Computed values

Within PBE+D3(BJ), a 2D form of NbSSe in R3m (2L) (remark: doubtful) is found to have a work function φ of 5.85 eV.
Within r²SCAN+rVV10, CaMnSi(100) in P4/nmm (9.7 Å thick film) (remark: doubtful) is found to have a work function φ of 3.38 eV.
ordered Ta0.2Nb0.8N(001) in I4/m (8.7 Å thick film) was studied in DFT-PBE, where its work function φ equals 2.99 eV.
Within DFT-PBE, CNNb2(11-20) in R-3m (9.4 Å thick film) is found to have a work function φ of 3.71 eV.
Within DFT-PBEsol, ordered W0.5Mo0.5Si2(110) in Cmme (3.9 Å thick film) is found to have a work function φ of 5.01 eV.
The (100) surface of Cu4Al3 in C2/m (8.4 Å film) was studied in DFT-PBEsol, where its work function φ equals 4.49 eV.
Experimentally, NbC (Fm-3m) has a work function of 3.8 eV. Within DFT-r2SCAN, columbium carbide(11-20) in P63/mmc (4.7 Å thick film) is found to have a work function φ of 4.01 eV.
CrHV(010) in Cm (4.3 Å thick film) was studied in DFT (LDA), where its work function φ equals 3.46 eV.
A 2D form of MoNbSe4 in Pmmn (1-layer slab) was studied in vdW-DF2, where its work function φ equals 5.83 eV.
CNNbV(11-20) in P3m1 (7.2 Å thick film) was studied in DFT-PBEsol, where its work function φ equals 3.98 eV.
Within DFT-PBEsol, CdHg2NiPb2(11-20) in R-3m (7.0 Å thick film) is found to have a work function φ of 4.04 eV.
FeB-type hafnium monosilicide(100) (13.8 Å thick film) was studied in DFT-PBE, where its work function φ equals 2.77 eV.
Within DFT-r2SCAN, the (11-20) surface of TiAl in P-6m2 (5.8 Å film) is found to have a work function φ of 3.47 eV.
Within DFT-HSE06, L12 Pd3Sn(111) in Pm-3m (4.7 Å thick film) is found to have a work function φ of 5.37 eV.
A slab model of the (101) surface of As2Ni2Sr (film thickness ~8 Å, plane indexed on the ordered lattice) was studied in DFT-PBEsol, where its work function φ equals 4.43 eV.
CoSi2TiZr(100) in I-4m2 (5.6 Å thick film) was studied in DFT-r2SCAN (remark: doubtful), where its work function φ equals 4.05 eV.
Al3NiPd(11-20) in P3m1 (6.1 Å thick film) was studied in DFT (LDA), where its work function φ equals 4.81 eV.
Within DFT-PBEsol, NbO4Ru(100) in Cmmm (9.7 Å thick film) is found to have a work function φ of 4.77 eV.
B2 HfRu(110) (6.8 Å thick film) was studied in DFT-r2SCAN, where its work function φ equals 4.47 eV.
Within DFT-PBE, IrO4Ti(100) in Cmmm (6.4 Å thick film) is found to have a work function φ of 5.58 eV.
As2Fe2K(101) in I4/mmm (7.1 Å thick film) was studied in DFT-PBEsol, where its work function φ equals 3.98 eV.
Within DFT-PBEsol, Ag2La(110) in Imma (4.0 Å thick film) is found to have a work function φ of 3.09 eV.
Ge2NiPd(010) in Pmc21 (18.0 Å thick film) was studied in optB88-vdW, where its work function φ equals 4.34 eV.
Within DFT-PBE, Bi replacing Ta in a sheet of tantalum disulphide (1 in every 12 substituted) is found to have a work function φ of 5.14 eV.